Simulation summary

When AlIn3O4 in Amm2 is calculated with SG4 (remark: doubtful), the static permittivity is 10.5.
We ran PBEsol on ZrW2O8 (zirconium tungstate) in C2/m and found that its static permittivity is 15.1.